Computed values

Task: estimate the optB88-vdW//rev-vdW-DF2 result for Co(CO)$_3$(NO)* → Co(CO)$_2$(NO)* + CO* on Co-precovered, Si-terminated CoSi$_2$(111) (5.4 Co/nm²) (cell cross-section 1.12 nm^2) (remark: the same calculation in rev-vdW-DF2 missed its lab check on clean surfaces' barriers; no saddle was found on the path; it binds differently on the clean surface; the clean surface's value is doubtful).
Answer: highest energy along the proposed pathway minus the clean-surface value, both relative to the gas phase -2.89 eV

Task: estimate the optB88-vdW//rev-vdW-DF2 result for the formation of 2 O* from surface-bound O$_2$ on the (211) facet of Ir with an adlayer of 1.6 acetylacetonate ligands per nm² (1.82 nm² cell, acac: acetylacetonate) (remark: the same calculation in rev-vdW-DF2 missed its lab check on clean surfaces' barriers; the layer has a lower arrangement that the search missed; the search may have missed a lower arrangement of the layer; no saddle was found on the path; the clean surface's cell may differ in width).
Answer: highest energy along the proposed pathway minus the clean-surface value, both relative to the gas phase 0.06 eV